Calculated properties

r²SCAN+rVV10//rev-vdW-DF2 run on an adlayer of CN on Al-terminated Al3Ta(110), 1.4 nm² cell (remark: not checked against measurements; the surface itself rearranges) finished: ΔEf per adsorbate at θ = 4.3 nm⁻² (ref. CH₄(g), NH₃(g), H₂(g)) = 2.38 eV, ΔEf per adsorbate at θ = 5.7 nm⁻² (ref. CH₄(g), NH₃(g), H₂(g)) = 2.39 eV
r²SCAN+rVV10//rev-vdW-DF2 run on an adlayer of OH on Si-terminated ZrSi2(021) (axes c < a < b), 0.92 nm² cell (remark: not checked against measurements; the surface itself rearranges; may be far too high, as forms that rebuild the surface were set aside) finished: mean formation energy per adsorbate at 15.3 per nm², against H₂O(g) and H₂(g) = -1.22 eV, mean formation energy per adsorbate at 19.7 per nm², against H₂O(g) and H₂(g) = -1.03 eV
rev-vdW-DF2 run on atomic N adlayer on Ru(0001), surface cell area 1.02 nm² finished: adlayer formation energy per adsorbate at 1.0/nm², with gas-phase N₂ as the reference state = -1.21 eV, adlayer formation energy per adsorbate at 3.9/nm², with gas-phase N₂ as the reference state = -1.06 eV, adlayer formation energy per adsorbate at 5.9/nm², with gas-phase N₂ as the reference state = -0.85 eV, adlayer formation energy per adsorbate at 7.9/nm², with gas-phase N₂ as the reference state = -0.65 eV, adlayer formation energy per adsorbate at 9.8/nm², with gas-phase N₂ as the reference state = -0.42 eV, adlayer formation energy per adsorbate at 11.8/nm², with gas-phase N₂ as the reference state = -0.23 eV
RPBE//rev-vdW-DF2 run on adlayer of RhCp on Rh(111), surface cell area 1.57 nm² (remark: not checked against measurements) finished: ΔEf per adsorbate at 5.7 nm^-2 vs. Rh(s), CH₄(g), H₂(g), mean = 7.86 eV
r²SCAN+rVV10//rev-vdW-DF2 run on adsorbed CH₃O layer on Sc/Si-terminated ScSi(010) (lattice constants c < a < b), surface cell area 1.16 nm² (remark: not checked against measurements; the program warned about an electronic state) finished: ΔEf per adsorbate at θ = 4.3 nm⁻² (ref. CH₄(g), H₂O(g), H₂(g)) = -0.66 eV, ΔEf per adsorbate at θ = 6.0 nm⁻² (ref. CH₄(g), H₂O(g), H₂(g)) = -0.58 eV, ΔEf per adsorbate at θ = 6.9 nm⁻² (ref. CH₄(g), H₂O(g), H₂(g)) = -0.56 eV
optB88-vdW//rev-vdW-DF2 run on surface-bound CH₃CH(CH₂)CH₃ on the mixed Al/Rh-terminated (110) plane of RhAl, surface cell area 1.01 nm² (remark: not checked against measurements) finished: mean formation energy per adsorbate at 1.0 per nm², against CH₄(g) and H₂(g) = 2.26 eV, mean formation energy per adsorbate at 3.0 per nm², against CH₄(g) and H₂(g) = 2.16 eV, mean formation energy per adsorbate at 4.0 per nm², against CH₄(g) and H₂(g) = 2.13 eV, mean formation energy per adsorbate at 4.9 per nm², against CH₄(g) and H₂(g) = 2.44 eV, mean formation energy per adsorbate at 5.9 per nm², against CH₄(g) and H₂(g) = 2.98 eV
RPBE//rev-vdW-DF2 run on SiCl overlayer on Pt(111), surface cell area 1.29 nm² (remark: the surface itself rearranges) finished: ΔEf per adsorbate at θ = 4.7 nm⁻² (ref. SiH₄(g), HCl(g), H₂(g)) = -2.45 eV, ΔEf per adsorbate at θ = 7.8 nm⁻² (ref. SiH₄(g), HCl(g), H₂(g)) = -2.04 eV
rev-vdW-DF2 run on adlayer of Me-amd on Al-terminated RuAl(100), 1.07 nm² cell, Me-amd: N,N'-dimethylacetamidinate (remark: not checked against measurements) finished: ΔEf per adsorbate at θ = 0.9 nm⁻² (ref. CH₄(g), NH₃(g), H₂(g)) = 2.09 eV, ΔEf per adsorbate at θ = 1.9 nm⁻² (ref. CH₄(g), NH₃(g), H₂(g)) = 2.06 eV, ΔEf per adsorbate at θ = 2.8 nm⁻² (ref. CH₄(g), NH₃(g), H₂(g)) = 2.11 eV, ΔEf per adsorbate at θ = 3.7 nm⁻² (ref. CH₄(g), NH₃(g), H₂(g)) = 2.40 eV
r²SCAN+rVV10//rev-vdW-DF2 run on SiF overlayer on Mo(321), surface cell area 1.11 nm² finished: ΔEf per adsorbate at θ = 11.7 nm⁻² (ref. HF(g), SiH₄(g), H₂(g)) = -2.60 eV
RPBE//rev-vdW-DF2 run on an adlayer of Al(CH3) on Al/Co-terminated CoAl(110), 0.91 nm² cell (remark: not checked against measurements) finished: ΔEf per adsorbate at 1.1 nm^-2 vs. Al(s), CH₄(g), H₂(g), mean = -0.63 eV, ΔEf per adsorbate at 2.2 nm^-2 vs. Al(s), CH₄(g), H₂(g), mean = -0.65 eV, ΔEf per adsorbate at 3.3 nm^-2 vs. Al(s), CH₄(g), H₂(g), mean = -0.63 eV, ΔEf per adsorbate at 4.4 nm^-2 vs. Al(s), CH₄(g), H₂(g), mean = -0.64 eV, ΔEf per adsorbate at 6.6 nm^-2 vs. Al(s), CH₄(g), H₂(g), mean = -0.54 eV, ΔEf per adsorbate at 7.7 nm^-2 vs. Al(s), CH₄(g), H₂(g), mean = -0.38 eV
optB88-vdW//rev-vdW-DF2 run on overlayer of SiH₃ on Si-terminated TaSi₂(10-12), surface cell area 1.53 nm² (remark: not checked against measurements) finished: mean formation energy per adsorbate at 0.7 per nm², against SiH₄(g) and H₂(g) = -0.73 eV, mean formation energy per adsorbate at 2.6 per nm², against SiH₄(g) and H₂(g) = -0.81 eV, mean formation energy per adsorbate at 3.9 per nm², against SiH₄(g) and H₂(g) = -0.78 eV, mean formation energy per adsorbate at 5.2 per nm², against SiH₄(g) and H₂(g) = -0.74 eV
rev-vdW-DF2 run on Ni adatom overlayer on Al/Ni-terminated NiAl(110), surface cell area 0.94 nm² (remark: not checked against measurements; lies above a mixture of thinner and denser layers in rev-vdW-DF2; the program warned about an electronic state) finished: average formation energy per adsorbate at a coverage of 10.7 nm⁻², relative to bulk Ni = 0.41 eV, average formation energy per adsorbate at a coverage of 14.9 nm⁻², relative to bulk Ni = 0.26 eV